{"compound": "TiGeSi", "space_group": "P4/mmm", "method": "r2SCAN meta-GGA", "E_form [eV atom⁻¹]": -0.25}
{"compound": "Y2CuNi", "space_group": "P4/mmm", "method": "r2SCAN meta-GGA", "E_form [eV atom⁻¹]": -0.28}